Simulation summary

Q: What does r2SCAN meta-GGA give for the fcc Cu(111) / bcc Mo(110) junction (intermixed interface with ~50% of atoms randomly swapped between its two planes, lowest-energy of 3 small models, bottom crystal first, 10:8 matched surface cells, up to 0.9% strain, close-packed rows mutually rotated by 6°) (remark: the mixing is imposed, and needn't be stable)?
A: The shortest distance from Cu atoms in the lower slab to Mo atoms in the upper slab is 2.47 Å.

Task: estimate the r2SCAN meta-GGA result for Cu at the Σ19 (116)[1-10] symmetric tilt grain boundary in bcc Mo (substituting for Mo, 3.27 solute atoms per nm²).
Answer: minimum Cu-Mo distance 2.54 Å, Bader charge of the Cu solute -0.64 e and Δδn (normal expansion, relative to clean GB) -0.31 Å